formula & space group & case & experiment & theory & remark & result \\
\hline
α-disodium disulfide & - & - & - & PBE+D3(BJ) & doubtful: it includes the strain energy of another functional's geometry & total-energy difference E − E_P63/mmc 6.65 meV atom⁻¹ \\
W2Re2S3Se5 & P3m1, #156 & - & - & PW91 & doubtful: it includes the strain energy of another functional's geometry & formation energy from the elements -0.40 eV/atom \\
L12 triiron aluminide & - & - & Fe3Al (D03, Fm-3m): ordered moment 1.46 μB (for Fe, Fe1 site) & GGA-PBEsol & - & D(E) averaged from about 0.2 eV below to about 0.2 eV above EF 0.622 states/eV per atom; average band velocity magnitude at EF 2.819 10⁵ m/s; spin polarization near the Fermi level -13.24 %; highest spin moment of any atom 2.263 μB \\
La3FeAl2O9 & Cmmm, #65 & - & - & DFT-LDA & doubtful: it includes the strain energy of another functional's geometry & formation energy from the elements -3.39 eV/atom \\
Ge2V2Te5 & P-3m1, #164 & +3% shear strain between [1-100] and [11-20] & - & rVV10 & - & D(E) averaged from about 0.2 eV below to about 0.2 eV above EF 0.828 states/eV per atom; spin polarization near the Fermi level 94.72 %; highest spin moment of any atom 2.024 μB; energy difference ΔE with respect to the unstrained lattice 1.909 meV atom⁻¹; shear stress component 0.720 GPa \\
HgInGaTe4 & I-4 & +0.75% biaxial strain in the (001) plane & - & r²SCAN & - & directionally averaged hole effective mass (harmonic mean) 0.218 mₑ; energy difference ΔE with respect to the unstrained lattice 0.356 meV atom⁻¹; average of the two in-plane principal stresses (tension taken as positive) 0.215 GPa \\
6H-SiC & P63mc & - & band gap 2.9 eV (6H, 300 K, indirect) & HSE06@PBE & - & calculated VBM–CBM gap 2.97 eV \\
orthorhombic zinc silicon nitride & Pna2_1, #33 & - & - & GGA-PBE & - & first-shell Si bond distance (max.) 1.765 Å \\
cesium trichlorotitanate(III) & P6_3/mmc, #194 & - & formation enthalpy -245.7 kcal/mol & PET-OMat-S (machine-learned potential) & - & formation energy from the elements -1.87 eV/atom \\
HgCd3S2Se2 & P3m1, #156 & +1% biaxial strain in the (0001) plane & - & SevenNet-l3i5+D3(BJ) (machine-learned potential) & without LO-TO splitting & highest optical phonon frequency at Γ 271 cm^-1 \\
Zr2TiMoN4 & I-4m2, #119 & -1% biaxial strain in the (001) plane & - & PET-OMAD-S (machine-learned potential) & - & atomic volume 10.5 Å^3/atom \\
ordered Hf0.6Zr0.4S2 & P-3m1, #164 & - & - & MACE-MPA-0+D3(BJ) (machine-learned potential) & without LO-TO splitting & highest optical phonon frequency at Γ 331 cm^-1 \\
BaHgTe2 & R-3m, #166 & - & - & GW (G₀W₀@PBEsol) & - & calculated direct band gap 0.672 eV \\
tungsten(IV) sulfide & P6_3/mmc, #194 & +3.6% biaxial strain in the (0001) plane & unstrained WS2 (P63/mmc): band gap 1.3 eV (approximate) & GFN1-xTB (tight binding) & - & calculated VBM–CBM gap 1.07 eV \\
SrCaZr2O6 & I-42m, #121 & - & - & rigid-ion Morse (force field) & - & minimum optical phonon frequency ω_min at the Γ point (imaginary modes negative) -120.0 cm^-1 \\
germanium(II) selenide & - & two-dimensional crystal & - & GGA-PBEsol & without LO-TO splitting & highest optical phonon frequency at Γ 238 cm^-1 \\